Computed values

We ran SCAN+rVV10 on a Co_Si center (site 7 of 10) in SnGeSi10 [Pmm2, no. 25] (1 in 20) (remark: doubtful: it includes the strain energy of another functional's geometry) and found that its substitution energy E_sub is 1.8 eV.
When an Au_Mg center in ordered Mg0.4Cd0.6S0.2Te0.8 [Cm, no. 8] (1 in 6) is calculated with GGA-PBEsol, the substitution energy E_sub is 2.6 eV.
We ran PET-OMat-S (machine-learned potential) on a Co_Ni center in Ti-Ni-Zn compound Ti2Ni2Zn3 [R-3m, no. 166] (1 in 8) and found that its substitution energy E_sub is 0.2 eV.
When Ge substituting for In in MgLa3Pt2AuIn2 [Amm2] (1 in 8) is calculated with GGA-PBEsol, the substitution energy E_sub is 0.0 eV.
We ran HSE06 on Pb substituting for V in ilmenite-type CuVO3 [R-3] (1 in 8) (remark: doubtful: it includes the strain energy of another functional's geometry) and found that its substitution energy E_sub is 5.8 eV.
When Al substituting for Co in HfCoSi [Pnma] (1 in 8) is calculated with SevenNet-l3i5 (machine-learned potential), the substitution energy E_sub is 0.8 eV.
When a Bi_As center in ordered ScAs0.25Sb0.75 [Cmmm, no. 65] (1 in 4) is calculated with GGA-PBEsol, the substitution energy E_sub is 1.2 eV.
We ran GGA-PBEsol on a S_Cl center in YbH2O2Cl [P21/m, no. 11] (1 in 4) (remark: doubtful: the cell may not be fully relaxed) and found that its substitution energy E_sub is 2.6 eV.